According to HSE, Au1 O1 Te1 Y1 [Cmme] has an enthalpy of formation of -1.95 eV atom⁻¹.

At the r2SCAN0 level, B1 C5 Cl2 Mn1 O5 [Fdd2] (at 3 GPa) shows a calculated energy band gap of 5.96 eV.

At the PET-OMat-S (machine-learned potential) level, Fe2 Mn5 Pd7 [P4/mmm] (remark: not the ground state) shows a single-crystal elastic constant C11 of 123.7 GPa, a single-crystal elastic constant C12 of 149.1 GPa, a single-crystal elastic constant C13 of 99.95 GPa, a single-crystal elastic constant C33 of 176.8 GPa and a single-crystal elastic constant C44 of 69.73 GPa.

At the r²SCAN level, ordered Hg0.8Zn0.2Se0.4Te0.6 [R3m] (strained +1.5% in shear between [0001] and [1-100]) shows a mean nearest-neighbor separation of 2.716 Å, a d_min(Hg–first shell) of 2.660 Å and a maximum distance from Hg to its first-shell neighbors of 2.811 Å.

At the GGA-PBEsol level, O4 Ta1 Ti1 [I-4m2] shows a V/N of 12.2 Å^3/atom.

At the HSE level, HfZr3Pb2As2 [P3m1] shows an enthalpy of formation of -0.75 eV atom⁻¹.

At the GGA-PBEsol level, Sr2Ti2Sb2OF2 [I4/mmm] (+1.5% biaxial strain in the (001) plane) shows a V/N of 19.3 Å^3/atom.

According to GLLB-SC, GeSi13 [Cm] (at 1.5 GPa) has an orientationally averaged effective hole mass (harmonic average) of 0.233 mₑ.

According to PET-OMat-S (machine-learned potential), Al1 Pd6 Ta1 [P4/mmm] (uniaxially strained by +2% along [001], zero transverse strain) has a strain energy of 4.294 meV/atom and an applied uniaxial stress (σ > 0 for tension) of 4.619 GPa.

At the HISS level, SnAl2C [R-3m] shows a density of states within about 0.2 eV of the Fermi energy of 0.227 states/eV per atom and a mean Fermi velocity ⟨vF⟩ of 10.89 10⁵ m/s.

At the PBEsol+D3 level, C28H12F4N4O2S2 [P-1] (at 4 GPa) shows a calculated direct gap Eg,dir of 0.341 eV.

At the HSE level, Au2 Co1 Ga1 Sc4 [R-3m] shows a compression modulus of 107 GPa.

According to r2SCAN-L, In1 Lu3 O6 [R-3] (remark: doubtful: it includes the strain energy of another functional's geometry) has an enthalpy of formation of -3.25 eV atom⁻¹.

At the CHGNet 0.3.0 (machine-learned potential) level, B2 LuZn [Pm-3m] (-2.4% (001) biaxial strain, out-of-plane dimension fixed) shows a strain energy of 9.646 meV/atom and a mean in-plane stress σ∥ (positive = tensile) of -3.197 GPa.

According to r²SCAN, C1 Pb1 V3 [Cmcm] (at 16 GPa) has a maximum distance from C to its first-shell neighbors of 1.989 Å and a volume strain εV of -9.034 %.

At the LDA level, S2 Se2 Ti1 W1 [P-3m1] shows a density of states within about 0.4 eV of the Fermi energy of 0.298 states/eV per atom.